First-principles data

Formula & Theory & Remark & Metal work function after separation from the dielectric [eV] & Unrelaxed interfacial separation energy per unit area [J m-2] \\
\hline
film of TaSi3 on a-Al2O3 & DFT (r2SCAN) & a learned potential made the glass & 4.62 & 1.29 \\